4H-silicon carbide, Ge(C) defect, 4H, hexagonal carbon site, +1 charge state with 1 unpaired electron, electron-phonon scattering neglected, isotropic average | HSE06 (partly with r²SCAN force constants) + T-matrix and Boltzmann transport (remark: the same calculation in r2SCAN missed its lab check on dopants that give free carriers; the defect's scattering is probably a little low; leaves out scattering by the defect's spin or reorientation; rough, as its electronic state depends on the k-points; the force constants are rough) | threshold defect concentration (lowering the lattice thermal conductivity at 300 K by 10%) 1.1e+18 cm⁻³ | threshold defect concentration (lowering the lattice thermal conductivity at 300 K by 50%) 2.6e+19 cm⁻³
aluminum nitride (AlN) [P6_3mc], substitutional Te solute on the N site at the (0001) growth fault (I1), q = +1 | r²SCAN (remark: not checked against measurements; a lower structure may be missing) | segregation energy (on the site nearest the fault plane, negative if bound, from the side of the polar fault on which the guest's energy is lower) -0.115 eV
dimer-reconstructed Si(100)-(2×1) surface with each dimer atom capped by one H, etch step (*O)2(*SiH)SiH + H2O2(g) → (*O)2SiH(OH) + *SiH(OH) (H2O2 breaking the Si-Si dimer bond; O inserted in two of its back bonds), periodic surface cell, 1.18 nm² in area | rev-vdW-DF2//r²SCAN+rVV10 (remark: r2SCAN+rVV10 missed its lab check on barriers; a lower path may exist; its electronic state is in doubt) | activation barrier (from the adsorbed state) 0.89 eV | transition-state energy (relative to the separated reactants) 0.59 eV | reverse barrier 6.29 eV | overall barrier (largest rise from any state to a later one) 0.89 eV
decomposition of chemisorbed or physisorbed CH2CHCH to surface-bound CHCHCH and H on N/Ti-terminated TiN(100) | harmonic transition-state theory on RPBE//rev-vdW-DF2 | log10 of the forward rate constant in s⁻¹ (200 °C) -6.1 | log10 of the forward rate constant in s⁻¹ (300 °C) -3.0 | log10 of the forward rate constant in s⁻¹ (400 °C) -0.9 | log10 of the backward rate constant in s⁻¹ (300 °C, per site at unit coverages) 5.6
N_O in the Mo(110)/a-SiO2/Mo(110) stack with 1.8 excess O per nm², interface 1, 1.5 Å from the electrode's outermost plane, site bonded to 2 Mo and 1 Si, 8.9×10¹³ /cm² | PBEsol (remark: one site in one model; includes a wider rearrangement of the stack; only its sign was checked against measurements) | shift of the electron barrier (positive if the effective work function rises) -0.01 eV
C on Si's site with added H near the interface of SiO2 on Si(001), 3.8 Å into the Si from interface 1 | HSE06 (remark: one site in one model; not checked against measurements) | passivation reaction energy (negative if exothermic) exchanging atoms with H2 molecules (Fermi level at mid-gap of Si) 0.34 eV
Co2/Ir(111), most stable cluster geometry obtained, surface reaction not included | RPBE (remark: the same calculation in r2SCAN+rVV10 missed its lab check) | binding energy per atom against isolated adatoms (positive if bound) 0.10 eV | energy to detach one atom as an isolated adatom 0.21 eV | energy per atom relative to the bulk metal 0.82 eV | binding energy per atom against free atoms (positive if bound) 3.53 eV
bare a-InGaZnO4, reaction AlMe3 → AlMe2* + Me* (dissociative adsorption), simulation box cross-sectional area: 1.16 nm2 | r²SCAN+rVV10 (remark: this method missed its lab check on barriers; no saddle was found; one patch of a glass that a learned potential made; the barrier from the intact adsorbed state is unknown) | activation barrier (from the start of the path) 0.00 eV
gaseous SiCl3(OSiMe3), name: trichloro(trimethylsiloxy)silane | ωB97X-D3(BJ) | largest Cl-Si-O angle (at the central atom) 111 degrees
bixbyite In2O3 [Ia-3], Na on In's site, on the 24d site with 6 O neighbours at a mean 2.19 Å | HSE06 | distance from the Na atom to its nearest neighbour, O (charge +2) 2.17 Å | displacement of the Na atom from the lattice site (charge +2) 0.32 Å | distance from the Na atom to its nearest neighbour, O (charge +1) 2.19 Å | displacement of the Na atom from the lattice site (charge +1) 0.34 Å | distance from the Na atom to its nearest neighbour, O (charge 0) 2.23 Å | displacement of the Na atom from the lattice site (charge 0) 0.21 Å
wurtzite GaN with Yb on 33.3% of the cation sites, stress-free, one quasi-random Ga32Yb16N48 cell, lowest unconstrained path found for polarization reversal in 48 formula units | r²SCAN (remark: not checked against measurements) | switching barrier 63.3 meV per formula unit
WAl5 [P6322], (0001) surface, outer planes as cut: Al2W/Al3/Al2W/Al3 at depths of 0.0/2.2/4.4/6.6 Å | RPBE//rev-vdW-DF2 (remark: not checked against measurements) | work function 4.15 eV
Al_i in amorphous Al2O3, q = +3, EF = Eg/2 above the VBM, average of the lowest-energy sites of all cells | r²SCAN (remark: not checked against measurements; a learned potential made the glass) | solution energy (against bulk Al) -2.01 eV | solution energy (against a free Al atom) -5.60 eV
amorphous HfO2 with 6.7 OH per nm², reaction HfCl4 → HfCl3* + Cl*, 1.19 nm² cell | rev-vdW-DF2//r²SCAN+rVV10 (remark: not checked against measurements; one patch of a glass that a learned potential made) | reaction energy (from the separated reactants to the adsorbed products) -2.12 eV
gas-phase dissociative ionization e⁻ + InH(OEt) → In(OEt) + H⁺ + 2 e⁻ | PBE0-D3(BJ)//ωB97X-D3(BJ) (remark: not checked against measurements) | thermochemical threshold energy at 0 K 14.52 eV
gaseous GeH2(thf), name: dihydrido(tetrahydrofuran)germanium | CCSD(T)//ωB97X-D3(BJ) (remark: not checked against measurements) | vertical ionization energy 7.95 eV | adiabatic ionization energy 7.09 eV | adiabatic electron affinity (the anion is in loosely held pieces) 0.61 eV | anion vertical detachment energy (the anion is in loosely held pieces) 1.33 eV
amorphous In-Ga-Zn oxide (In:Ga:Zn = 1:3:2), O atom (bonded to 2 In and 2 Ga; to 1 In and 2 Ga without the defect; 3.92 Å from the defect) at an O vacancy holding one H (charge +1; as H on metal; the missing O was bonded to 3 Ga; nearest metals Ga at 1.7 Å, Ga at 2.0 Å, Ga at 2.2 Å, Ga at 3.5 Å and Ga at 3.5 Å) | LAK on r²SCAN geometries (remark: such values missed their lab check; a learned potential made the glass) | quadrupole coupling C_Q of ¹⁷O 2.06 MHz
ferroelectric Pca2_1 ZrO2(001) film sandwiched between V(110) electrodes under short-circuit conditions, 8 cation planes thick, bcc V strained to fit the film, abrupt single-domain model, polarization counted from cubic fluorite, at the interface that the polarization points away from | r²SCAN+rVV10 (remark: not checked against measurements) | distance from the film's outermost cations to the electrode's first plane 2.70 Å | buckling of the electrode's first plane 0.28 Å | Bader charge of the nearer half of the electrode 4.64 e/nm² | mean Bader charge of the film's outermost O -1.36 e | greatest height of the film's O beyond its outermost cations 1.44 Å
adsorbate-free Ru(10-10), etch step CCl4(g) → CCl (on 3 Ru) + 3 Cl (each on 2 Ru) (CCl4 breaking its C-Cl bond), periodic surface cell, 0.92 nm² in area | r²SCAN+rVV10 (remark: its electronic state is in doubt; r2SCAN+rVV10's magnetism here may be an artefact) | zero-point correction to the reaction energy (from the separated reactants to the product) -0.02 eV
amorphous Si3N4, surface groups: 4.3 NH2/nm² + 4.3 NH/nm², reaction [CHO2]* + Ru(EtCp)2 → EtCp* + [CHO2]Ru(EtCp) (Ru(EtCp)2 = bis(ethylcyclopentadienyl)ruthenium) at a full inhibitor layer of HCOOH (bound by HCOOH + NH2* → CHO2* + NH3; 4.3 per nm²), at a gas pressure of 10 Pa, in a 1.16 nm² simulation cell | transition-state theory on rev-vdW-DF2//r²SCAN+rVV10 (remark: not checked against measurements; a higher saddle may lie on the way; from a constrained structure, not a true saddle; its edge-sharing tetrahedra may be unusually reactive; one patch of a glass that a learned potential made; the slab has a lower form; with estimated vibrations) | log10 of the net rate per site in s⁻¹, ignoring competing reactions (150 °C) -39.3 | log10 of the net rate per site in s⁻¹, ignoring competing reactions (250 °C) -32.0 | log10 of the net rate per site in s⁻¹, ignoring competing reactions (350 °C) -27.1
an adlayer of TiCp on Al-terminated γ-TiAl(110), 1.83 nm² cell | RPBE//rev-vdW-DF2 (remark: not checked against measurements) | mean formation energy per adsorbate (2.7 per nm², against Ti(s), CH4(g) and H2(g)) 5.16 eV
gallium arsenide (GaAs), nearest-neighbor Si(As)–Va(As) pair, charge 0, atom: As with 4 Ga at 2.40 to 2.48 Å, 4.1 Å from the defect | PBEsol ΔSCF on r²SCAN geometries (remark: such values missed their lab check; one k-point can split like atoms by about 0.3 eV) | core-level As 3d binding-energy shift (relative to the perfect crystal) 0.16 eV
diffusion of the Ir vacancy along the metastable form of the coincidence interface of IrAl(110) with O-terminated α-quartz SiO2(0001), matched at 10:6 surface cells, rotated by 0°, SiO2 strained by 1.4% and -0.6% | RPBE (remark: the same calculation in r2SCAN missed its lab check; an idealized interface; the clean interface may be only metastable) | segregation energy from the same defect in bulk IrAl (negative if bound) -0.99 eV
the reaction Co(acac)3* → Co(CH3C(O)CHC(CH2)O)(acac)2* + H* on Si-terminated CoSi2(111), acac: acetylacetonate | harmonic transition-state theory on RPBE//rev-vdW-DF2 | log10 of the backward rate constant in s⁻¹ (300 °C, per site at unit coverages) 4.1 | log10 of the reaction probability per collision from the gas (300 °C) -29.0
In-Ga-Zn oxide (amorphous, 1:1:2 metal atomic ratio), O atom (bonded to 2 In and 2 Zn at 1.94 to 2.07 Å), sample 4, generated by quenching, no defect introduced | r²SCAN with semicore states (remark: such values missed their lab check; a learned potential made the glass) | quadrupole coupling C_Q of ¹⁷O -1.48 MHz
amorphous SiO2 surface with 4.1 OH groups per nm², band of the O-H stretch of hydrogen-bonded OH bonded to Si (the 2nd highest in wavenumber of 3 such; one mode per cell) at the reacting site after the step O-H* + SiMe3(NMe2) → O-SiMe2(NMe2)* + CH4, computational cell 1.5 nm² in area | rev-vdW-DF2 (remark: one small patch, and a learned potential made the glass; the product may have lower forms) | mean length of the stretching bonds 0.996 Å
the gas-phase dissociation Fe(chd)(CO)2 → Fe(CO)2 + chd, chd: 1,3-cyclohexadiene | PBE0-D3(BJ)//ωB97X-D3(BJ) (remark: not checked against measurements; a ground state's spin is unsure) | bond dissociation energy at 0 K 1.80 eV
ferroelectric Pca2_1 Hf0.5Zr0.5O2(001) film sandwiched between Mo(110) electrodes under short-circuit conditions, 8 cation planes thick, ordered alloy, bcc Mo strained to fit the film, abrupt single-domain model, polarization counted from cubic fluorite, polarized from bottom to top, with one O vacancy between cation planes 4 and 5 from the bottom, on a site that is threefold in the bulk, one per 79 Å², neutral cell | LDA on r²SCAN+rVV10 geometries (remark: not checked against measurements) | vacancy formation energy (relative to O2 at 0 K, uncorrected) 6.74 eV
amorphous HfO2 on amorphous In3GaZn2O8, O atom (bonded to 1 H at 0.99 Å, 1 Ga at 2.08 Å, 1 In at 2.27 Å and 1 Hf at 2.33 Å; bonded to the added H; 2.0 Å into the amorphous In3GaZn2O8 from the interface) at N on O's site with added H (charge +3; spin moment 1 μB; 1.8 Å into the amorphous In3GaZn2O8 from the interface) in a stack | r²SCAN ΔSCF on HSE06 geometries (remark: atoms' shifts narrowly missed their lab check; one small model of the interface; the mean of any spin-split line; includes a wider rearrangement of the stack; atoms move off their sites; a lower structure may be missing) | core-level O 1s binding-energy shift (relative to the same atom without the defect) 2.24 eV
HZO (HfZrO4) [Pc], Cu(Hf) defect, polar orthorhombic phase, Hf and Zr in alternate (001) planes, charge +1, spin 2, about C1 symmetry | PBEsol on HSE06 geometries (remark: this charge is never the stable one; a lower, rearranged state exists; not a gapped ground state in this method) | net spin on all the Cu atoms 0.90 electrons | net spin on all the Hf atoms -0.02 electrons | net spin on all the O atoms 3.13 electrons | net spin on all the Zr atoms -0.02 electrons
Mo(110), with half a layer of O in threefold hollows (2×1), inhibitor layer of (dimethylamino)trimethylsilane (bound by SiMe3(NMe2) → SiC3H9* + C2H6N*), 1.82 nm² cell | RPBE//r²SCAN+rVV10 (remark: r2SCAN+rVV10 missed its lab check on layers' densities and losses; sensitive to the site) | saturation coverage (until sites run out or further molecules gain over 0.6 eV less than the first) 1.1 molecules per nm²
In-doped wurtzite AlN with In on 25% of cation sites, unstressed, one Al36In12N48 SQS, uniform polarity inversion across the flat-layer hexagonal state | LDA (remark: the same calculation in r2SCAN+rVV10 missed its lab check; real films switch at far lower fields) | intrinsic coercive field from the path's steepest slope (forward) 34.4 MV/cm | intrinsic coercive field from the path's steepest slope (backward) 34.1 MV/cm